DFT results

When the intermediate in the aqueous cleavage of the Zn-O bond of Zn(OH)(H2O)2-OGa(OH)2(H2O) (a cluster model of an oxide of In, Ga, Zn or Sn, such as IGZO or ITO) by HF with H3O⁺ (3 further explicit waters, etchant at 1 mol/L, its parts already together, a path on which the metal first binds the new group; at this point: with the bond whole and a new group other than water on the metal) is calculated with ωB97M-V/SMD//B3LYP-D4, the Wiberg bond order (WBO) of the zinc–oxygen bond to the leaving group is 0.12.
When the second transition state in the aqueous cleavage of the Zn-O bond of Zn(OH)(H2O)2-OZn(OH)(H2O)2 (a cluster model of an oxide of In, Ga, Zn or Sn, such as IGZO or ITO) by HF2⁻ (3 further explicit waters, etchant at 1 mol/L, a path on which the metal first binds the new group; at this point: Zn-F forms) is calculated with ωB97M-V/SMD//B3LYP-D4, the Wiberg bond order (WBO) of the zinc–oxygen bond to the leaving group is 0.20, the intrinsic atomic orbital (IAO) charge on the Zn center is 1.56 e, the leaving O atom charge (IAO) is -1.15 e and the Wiberg bond index of the forming Zn–F bond is 0.05.